{"formula": "CoBe3", "sg": "I4/mmm, No. 139", "xc": "r2SCAN meta-GGA", "largest atomic moment [μB]": 1.07, "magnetisation [T]": 0.35, "size of the spin polarisation at Fermi level [%]": 99, "lead of parallel spins over the best other order [meV per magnetic atom]": 13}
{"formula": "Rh2Pt7", "sg": "C2/m, No. 12", "xc": "r2SCAN+rVV10", "largest atomic moment [μB]": 0.96, "magnetisation [T]": 0.38, "size of the spin polarisation at Fermi level [%]": 4, "lead of parallel spins over the best other order [meV per magnetic atom]": 27}
{"formula": "Hf3Co4Zn", "sg": "R-3m", "xc": "r2SCAN meta-GGA", "largest atomic moment [μB]": 1.14, "magnetisation [T]": 0.21, "size of the spin polarisation at Fermi level [%]": 63, "lead of parallel spins over the best other order [meV per magnetic atom]": 18}
{"formula": "Sc2Mg2Co", "sg": "I4/mmm, No. 139", "xc": "r2SCAN+rVV10", "largest atomic moment [μB]": 1.48, "magnetisation [T]": 0.00, "size of the spin polarisation at Fermi level [%]": 0.00, "lead of parallel spins over the best other order [meV per magnetic atom]": -7}
{"formula": "Mn2V3O8", "sg": "P31c, No. 159", "xc": "r2SCAN+U", "remark": "the magnetic order is undecided", "largest atomic moment [μB]": 4.10, "magnetisation [T]": 1.05, "lead of parallel spins over the best other order [meV per magnetic atom]": 0.0}
{"formula": "eta-Mo3Fe3N", "xc": "r2SCAN meta-GGA", "largest atomic moment [μB]": 2.81, "magnetisation [T]": 1.13, "size of the spin polarisation at Fermi level [%]": 1, "lead of parallel spins over the best other order [meV per magnetic atom]": 119}
{"formula": "GdBi", "sg": "Fm-3m", "xc": "r2SCAN meta-GGA", "largest atomic moment [μB]": 7.10, "magnetisation [T]": 0.00, "size of the spin polarisation at Fermi level [%]": 0.00, "lead of parallel spins over the best other order [meV per magnetic atom]": -11}
{"formula": "DyV2Fe10", "sg": "Immm, No. 71", "xc": "r2SCAN meta-GGA", "remark": "4f moments left out", "largest atomic moment [μB]": 2.87, "magnetisation [T]": 1.33, "size of the spin polarisation at Fermi level [%]": 22, "measured": "DyV2Fe10 (ThMn12 type, I4/mmm): saturation moment per atom = 0.512 μB (4.2 K)"}
{"formula": "Cs2KMoCl6", "sg": "Fm-3m", "xc": "HSE06 hybrid DFT", "largest atomic moment [μB]": 2.08, "magnetisation [T]": 0.00, "lead of parallel spins over the best other order [meV per magnetic atom]": -2}
{"formula": "FeRh5Ga4", "sg": "R-3m, No. 166", "xc": "r2SCAN meta-GGA", "largest atomic moment [μB]": 3.39, "magnetisation [T]": 0.00, "size of the spin polarisation at Fermi level [%]": 0.00, "lead of parallel spins over the best other order [meV per magnetic atom]": -6}
{"formula": "BaTi4Se8", "sg": "R-3m, No. 166", "xc": "r2SCAN+rVV10", "remark": "the magnetic order is undecided", "largest atomic moment [μB]": 0.49, "magnetisation [T]": 0.06, "size of the spin polarisation at Fermi level [%]": 80, "lead of parallel spins over the best other order [meV per magnetic atom]": 0.0}
{"formula": "MgCrF6", "sg": "R-3, No. 148", "xc": "r2SCAN meta-GGA", "largest atomic moment [μB]": 1.62, "magnetisation [T]": 0.24, "lead of parallel spins over the best other order [meV per magnetic atom]": 1}